## cubic Ti2MgO4 in #227
PBEsol+DMFT results
largest paramagnetic-state d-shell local moment at long times: 0.393 μ_B
maximum short-time (τ = 0) d-shell moment: 1.347 μ_B
quasiparticle mass renormalization: 1.721

## tetragonal Al2Cr3Ti in #123
PBEsol+DMFT results
largest paramagnetic-state d-shell local moment at long times: 2.844 μ_B
maximum short-time (τ = 0) d-shell moment: 3.240 μ_B

## monoclinic MoMgSe4 in #15
PBEsol+DMFT results
largest paramagnetic-state d-shell local moment at long times: 0.060 μ_B
maximum short-time (τ = 0) d-shell moment: 1.777 μ_B
quasiparticle mass renormalization: 1.070

## CuAl2-type FeGe2, under 6 GPa
PBEsol+DMFT results
largest paramagnetic-state d-shell local moment at long times: 0.801 μ_B
maximum short-time (τ = 0) d-shell moment: 1.829 μ_B
quasiparticle mass renormalization: 2.336

## orthorhombic AlPt4Ti in #65, (001)-plane biaxial strain: +2%
PBEsol+DMFT results
largest paramagnetic-state d-shell local moment at long times: 0.090 μ_B
maximum short-time (τ = 0) d-shell moment: 1.531 μ_B
quasiparticle mass renormalization: 1.044

## tetragonal NiAuIrTa in #119
PBEsol+DMFT results
largest paramagnetic-state d-shell local moment at long times: 0.078 μ_B
maximum short-time (τ = 0) d-shell moment: 1.015 μ_B
quasiparticle mass renormalization: 1.193

## tetragonal Pt5Cr in #123
PBEsol+DMFT results
largest paramagnetic-state d-shell local moment at long times: 2.892 μ_B
maximum short-time (τ = 0) d-shell moment: 3.293 μ_B

## tetragonal Ni8Co in #139
PBEsol+DMFT results
largest paramagnetic-state d-shell local moment at long times: 1.336 μ_B
maximum short-time (τ = 0) d-shell moment: 1.770 μ_B
quasiparticle mass renormalization: 2.506

## tetragonal Pt2RhMo3 in #123
PBEsol+DMFT results
largest paramagnetic-state d-shell local moment at long times: 0.126 μ_B
maximum short-time (τ = 0) d-shell moment: 1.768 μ_B
quasiparticle mass renormalization: 1.115

## orthorhombic NbWSi in #59
PBEsol+DMFT results
largest paramagnetic-state d-shell local moment at long times: 0.150 μ_B
maximum short-time (τ = 0) d-shell moment: 1.736 μ_B
quasiparticle mass renormalization: 1.094

## orthorhombic TiNb3CN2 in #44
PBEsol+DMFT results
largest paramagnetic-state d-shell local moment at long times: 0.108 μ_B
maximum short-time (τ = 0) d-shell moment: 1.674 μ_B
quasiparticle mass renormalization: 1.113

## triclinic Cr2MnSe4 in #2, (001)-plane biaxial strain: -1%
PBEsol+DMFT results
largest paramagnetic-state d-shell local moment at long times: 4.543 μ_B
maximum short-time (τ = 0) d-shell moment: 4.598 μ_B

## cubic InRh2Zn in #225
PBEsol+DMFT results
largest paramagnetic-state d-shell local moment at long times: 0.038 μ_B
maximum short-time (τ = 0) d-shell moment: 1.113 μ_B
quasiparticle mass renormalization: 1.145

## orthorhombic Ti2C in #60
PBEsol+DMFT results
largest paramagnetic-state d-shell local moment at long times: 0.088 μ_B
maximum short-time (τ = 0) d-shell moment: 1.581 μ_B
quasiparticle mass renormalization: 1.154

## hexagonal Rh6MoTa in #187
PBEsol+DMFT results
largest paramagnetic-state d-shell local moment at long times: 0.081 μ_B
maximum short-time (τ = 0) d-shell moment: 1.800 μ_B
quasiparticle mass renormalization: 1.163

## monoclinic In2CoAgAu2 in #5
PBEsol+DMFT results
remark: not the ground state
largest paramagnetic-state d-shell local moment at long times: 1.115 μ_B
maximum short-time (τ = 0) d-shell moment: 1.668 μ_B
quasiparticle mass renormalization: 2.598

## orthorhombic Co2Mn2YLaP4 in #21
PBEsol+DMFT results
largest paramagnetic-state d-shell local moment at long times: 0.232 μ_B
maximum short-time (τ = 0) d-shell moment: 1.877 μ_B
quasiparticle mass renormalization: 1.245

## tetragonal Ti4C5 in #87
PBEsol+DMFT results
largest paramagnetic-state d-shell local moment at long times: 0.031 μ_B
maximum short-time (τ = 0) d-shell moment: 1.454 μ_B
quasiparticle mass renormalization: 1.024

## Ru2IrSi3 in P4/mmm
PBEsol+DMFT results
largest paramagnetic-state d-shell local moment at long times: 0.090 μ_B
maximum short-time (τ = 0) d-shell moment: 1.407 μ_B
quasiparticle mass renormalization: 1.047

## CuNb2S6 in P-1
PBEsol+DMFT results
largest paramagnetic-state d-shell local moment at long times: 0.011 μ_B
maximum short-time (τ = 0) d-shell moment: 1.641 μ_B
quasiparticle mass renormalization: 1.008

## C40 CrSi2 in P6222
PBEsol+DMFT results
largest paramagnetic-state d-shell local moment at long times: 0.078 μ_B
maximum short-time (τ = 0) d-shell moment: 1.808 μ_B

## orthorhombic Ga2Co3B2 in #65
PBEsol+DMFT results
largest paramagnetic-state d-shell local moment at long times: 0.239 μ_B
maximum short-time (τ = 0) d-shell moment: 1.392 μ_B
quasiparticle mass renormalization: 1.373

## L12 Ni3V
PBEsol+DMFT results
largest paramagnetic-state d-shell local moment at long times: 0.993 μ_B
maximum short-time (τ = 0) d-shell moment: 2.084 μ_B
quasiparticle mass renormalization: 1.736

## orthorhombic AlMo in #65
PBEsol+DMFT results
largest paramagnetic-state d-shell local moment at long times: 0.088 μ_B
maximum short-time (τ = 0) d-shell moment: 1.728 μ_B
quasiparticle mass renormalization: 1.116